Simulation summary

Calculations on the Σ51 (551)[1-10] symmetric tilt grain boundary in rock-salt HfN with DFT-r2SCAN (remark: a lower structure may exist) yield a shortest Hf-Hf contact of 2.90 Å, a minimum Hf–N separation of 2.10 Å and a shortest N-N contact of 3.00 Å.

Calculations on the (-103) twin boundary in m-HfO2 with DFT-r2SCAN (remark: a lower structure may exist; may depend on the cell's size) yield a minimum Hf-Hf separation of 3.11 Å, a closest Hf-O distance of 1.99 Å and a minimum O-O separation of 2.50 Å.

Calculations on the (11-24)[1-100] symmetric tilt grain boundary of hcp Hf with DFT-r2SCAN (remark: may include another fault beside the boundary; a lower structure may exist; may depend on the cell's size; the boundary is a wide layer) yield a shortest Hf-Hf contact of 2.99 Å.

With rev-vdW-DF2, we obtain for C15 HfZn2 (Fd-3m) a shortest Hf-Hf interatomic distance of 3.162 Å, a d_min(Hf-Zn) of 3.028 Å and a shortest Zn-Zn interatomic distance of 2.582 Å.